DFT results

crystal  symmetry  system  functional  result
WP2  C2/m  (100) surface, 3.7 Å film  PBEsol  density of states within about 0.2 eV of the Fermi level 0.578 states/eV per atom
Li4H4SeSO10  #1  -  PBEsol  energy of mixing from Li2H2SeO5 and Li2H2SO5 in the P21 structure 0.739 meV/atom
CdZnSe2  R3m  (11-20) surface, 6.2 Å film  PBEsol  ionization potential 5.7 eV
ordered Cs1.5Rb1.5AuGe4  #25  -  PBEsol  volume 34 Å³ per atom
Hg2ZnTe3  -  film with its surfaces parallel to the (010) planes, slab thickness ca. 13 Å, Miller indices {110} in the underlying cubic lattice, Se substitution at the outermost Te positions  PBEsol  ionization potential 5.0 eV
P2-NaCoO2  P63/mmc  neutral Co vacancy, 32-atom cell  PBEsol  net spin moment of the cell 3 μB; largest spin moment on one atom 0.568 μB
CoPdNi  #164  Zn dopant on a Co site, 25% Zn doping  LDA  density of states within about 0.4 eV of the Fermi level 1.239 states/eV per atom; spin polarisation near the Fermi level -56.29 %; net spin moment of the cell 8.289 μB; largest spin moment on one atom 1.781 μB
beta-Sn3N4(0001) surface  -  3.4 Å thick  r2SCAN  mean distance to the nearest neighbour 2.013 Å; distance between the film's outermost nuclei 3.033 Å; shortest distance between two atoms 1.999 Å